Computed values

(010)-oriented monoclinic HfO2 between two (001)-oriented TiN electrodes, interstitial O (2.1 Å into the monoclinic HfO2(010) from the electrode's outer plane; nearest its centre are O at 0.0 Å, Hf at 2.0 Å and Ti at 2.1 Å) in a stack; PBEsol on r2SCAN geometries (remark: atoms' shifts narrowly missed their lab check; one small model of the interface; the stack has a lower, rebuilt form; includes a wider rearrangement of the stack; atoms move off their sites); defect-induced initial-state ΔEB(Hf 4f) for one atom at a distance of 2.0 Å from the defect center 0.32 eV; defect-induced initial-state ΔEB(Ti 2p) for one atom at a distance of 2.1 Å from the defect center 0.20 eV; defect-induced initial-state ΔEB(Hf 4f) for one atom at a distance of 2.1 Å from the defect center -0.02 eV; defect-induced initial-state ΔEB(O 1s) for one atom at a distance of 2.7 Å from the defect center -0.98 eV; defect-induced O 1s core-level binding energy shift (initial-state approximation, single atom at 2.8 Å from the defect centre, lower-valued of 2 groups there) -0.92 eV; defect-induced O 1s BE shift without final-state effects (one atom 2.8 Å from the defect center, higher signed value of the 2 site types there) -0.38 eV